DFT results

H interstitial in an amorphous In-Sn mixed oxide (In:Sn = 5:1 by moles of metal), 155-atom sample no. 4 / r2SCAN + transition-state theory (remark: a learned potential made the glass; not checked against measurements) / proton diffusivity relative to that of the deuteron at 100 °C: 1.0 / proton diffusivity relative to that of the deuteron at 200 °C: 1.1 / proton diffusivity relative to that of the deuteron at 300 °C: 1.1 / proton diffusivity relative to that of the deuteron at 400 °C: 1.1
interstitial H in amorphous In2O3 (in cells of 150 atoms), 150-atom sample no. 6 / r2SCAN + transition-state theory (remark: a learned potential made the glass; not checked against measurements) / proton diffusivity relative to that of the deuteron at 100 °C: 2.2 / proton diffusivity relative to that of the deuteron at 200 °C: 1.9 / proton diffusivity relative to that of the deuteron at 300 °C: 1.8 / proton diffusivity relative to that of the deuteron at 400 °C: 1.7